* Sr2PtGa4Ge3 (P-4m2, no. 115): DFT-r2SCAN 5d orbital population per Pt atom (occupied states) 9.1, occupied Pt 5d band center relative to the Fermi level -3.21 eV, 4s orbital population per Ga atom (occupied states) 1.2, occupied Ga 4s band center relative to the Fermi level -6.59 eV, 4p orbital population per Ga atom (occupied states) 2.2, occupied Ga 4p band center relative to the Fermi level -4.03 eV
* Nb3Mn8Al (Cm, no. 8): DFT-r2SCAN 4d orbital population per Nb atom (occupied states) 4.4, occupied Nb 4d band center relative to the Fermi level -2.12 eV, 3d orbital population per Mn atom (occupied states) 5.7, occupied Mn 3d band center relative to the Fermi level -2.81 eV, 3p orbital population per Al atom (occupied states) 2.6, occupied Al 3p band center relative to the Fermi level -3.28 eV
* Cu3ZnCo4O12 (Im-3): r²SCAN+U 3d orbital population per Cu atom (occupied states) 9.1, occupied Cu 3d band center relative to the Fermi level -4.20 eV, 3d orbital population per Zn atom (occupied states) 10, occupied Zn 3d band center relative to the Fermi level -5.54 eV, 3d orbital population per Co atom (occupied states) 7.1, occupied Co 3d band center relative to the Fermi level -2.85 eV
* Ti3TaGa2C2 (P3m1): DFT-r2SCAN 4p orbital population per Ga atom (occupied states) 2.3, occupied Ga 4p band center relative to the Fermi level -2.68 eV, 2p orbital population per C atom (occupied states) 3.3, occupied C 2p band center relative to the Fermi level -3.80 eV
* AuAsS4 (P-1, no. 2): r²SCAN+rVV10 5d orbital population per Au atom (occupied states) 9.1, occupied Au 5d band center relative to the valence band maximum -4.60 eV, 4s orbital population per As atom (occupied states) 1.4, occupied As 4s band center relative to the valence band maximum -13.11 eV, 4p orbital population per As atom (occupied states) 2.7, 3p orbital population per S atom (occupied states) 4.5
* CaBiInCl6 (P-31c, no. 163): r²SCAN+rVV10 3p orbital population per Cl atom (occupied states) 5.5, occupied Cl 3p band center relative to the valence band maximum -2.74 eV
* Cs3Y2BiTe6 (C2/m): r²SCAN+rVV10 5s orbital population per Te atom (occupied states) 1.8, occupied Te 5s band center relative to the valence band maximum -9.88 eV, 5p orbital population per Te atom (occupied states) 4.8, occupied Te 5p band center relative to the valence band maximum -1.33 eV
* Bi3Se4 (R-3m, no. 166): r²SCAN+rVV10 6s orbital population per Bi atom (occupied states) 2.0, occupied Bi 6s band center relative to the Fermi level -11.52 eV, 6p orbital population per Bi atom (occupied states) 2.4, 4p orbital population per Se atom (occupied states) 4.5, occupied Se 4p band center relative to the Fermi level -3.67 eV
* PrCo2Ga8 (Pbam): DFT-r2SCAN 4p orbital population per Ga atom (occupied states) 2.1, occupied Ga 4p band center relative to the Fermi level -4.33 eV
* Rb2PdBr2Cl2 (Pmm2, no. 25): r²SCAN+rVV10 3p orbital population per Cl atom (occupied states) 5.6, occupied Cl 3p band center relative to the valence band maximum -2.28 eV
* La2AgAu3 (Fmmm): DFT-r2SCAN 5d orbital population per Au atom (occupied states) 9.6, occupied Au 5d band center relative to the Fermi level -4.69 eV
* RbKPuF6 (P-31c): r²SCAN+U 5f orbital population per Pu atom (occupied states) 4.6, occupied Pu 5f band center relative to the valence band maximum -1.15 eV, 2p orbital population per F atom (occupied states) 5.6, occupied F 2p band center relative to the valence band maximum -2.96 eV
* Ba2AlTe3O12 (R-3m, no. 166): DFT-r2SCAN 5p orbital population per Te atom (occupied states) 1.3, occupied Te 5p band center relative to the Fermi level -8.59 eV, 2p orbital population per O atom (occupied states) 4.9, occupied O 2p band center relative to the Fermi level -5.51 eV
* Co3O2F4 (P2_1/c, no. 14): r²SCAN+U 3d orbital population per Co atom (occupied states) 6.9, occupied Co 3d band center relative to the valence band maximum -3.78 eV, 2p orbital population per O atom (occupied states) 5.0, occupied O 2p band center relative to the valence band maximum -2.87 eV, 2p orbital population per F atom (occupied states) 5.7, occupied F 2p band center relative to the valence band maximum -4.37 eV
* LaMgIn (P-62m, no. 189): DFT-r2SCAN 5p orbital population per In atom (occupied states) 2.9, occupied In 5p band center relative to the Fermi level -1.56 eV
* LiTl2CeBr6 (P2_1/c, no. 14): r²SCAN+U 6s orbital population per Tl atom (occupied states) 2.0, occupied Tl 6s band center relative to the valence band maximum -4.11 eV, 6p orbital population per Tl atom (occupied states) 0.7, 5d orbital population per Ce atom (occupied states) 1.6, 4f orbital population per Ce atom (occupied states) 1.2, occupied Ce 4f band center relative to the valence band maximum -0.14 eV
* Y2CuP2O (C2/m, no. 12): DFT-r2SCAN 2p orbital population per O atom (occupied states) 4.9, occupied O 2p band center relative to the valence band maximum -4.97 eV
* Sc6Sn2Ge (P-62m, no. 189): DFT-r2SCAN 4s orbital population per Ge atom (occupied states) 1.4, occupied Ge 4s band center relative to the Fermi level -9.01 eV, 4p orbital population per Ge atom (occupied states) 3.5, occupied Ge 4p band center relative to the Fermi level -2.74 eV
* Rb6OI2Cl2 (C2/m): r²SCAN+rVV10 3p orbital population per Cl atom (occupied states) 5.8, occupied Cl 3p band center relative to the valence band maximum -3.52 eV
* Cu6FeO8 (Fm-3m, no. 225): r²SCAN+U 3d orbital population per Cu atom (occupied states) 9.2, occupied Cu 3d band center relative to the Fermi level -4.27 eV, 3d orbital population per Fe atom (occupied states) 5.6, occupied Fe 3d band center relative to the Fermi level -6.52 eV, 2p orbital population per O atom (occupied states) 5.1, occupied O 2p band center relative to the Fermi level -3.95 eV
* Lu5Pd2Sb (I4/mcm, no. 140): DFT-r2SCAN 5d orbital population per Lu atom (occupied states) 2.1, occupied Lu 5d band center relative to the Fermi level -2.20 eV, 4f orbital population per Lu atom (occupied states) 14, occupied Lu 4f band center relative to the Fermi level -5.31 eV, 4d orbital population per Pd atom (occupied states) 9.2, occupied Pd 4d band center relative to the Fermi level -3.79 eV
* YScNiRu (F-43m, no. 216): DFT-r2SCAN 4d orbital population per Y atom (occupied states) 2.3, occupied Y 4d band center relative to the Fermi level -2.30 eV, 3d orbital population per Sc atom (occupied states) 1.8, occupied Sc 3d band center relative to the Fermi level -1.95 eV, 3d orbital population per Ni atom (occupied states) 8.8, occupied Ni 3d band center relative to the Fermi level -2.02 eV
* Ag3Mn(IO3)6 (P-1, no. 2): DFT-r2SCAN 2p orbital population per O atom (occupied states) 4.9, occupied O 2p band center relative to the valence band maximum -3.41 eV
* GdPdSb2 (P4/nmm): DFT-r2SCAN 5d orbital population per Gd atom (occupied states) 2.2, occupied Gd 5d band center relative to the Fermi level -2.73 eV, 4f orbital population per Gd atom (occupied states) 7.1, occupied Gd 4f band center relative to the Fermi level -5.70 eV, 4d orbital population per Pd atom (occupied states) 9.4, occupied Pd 4d band center relative to the Fermi level -3.30 eV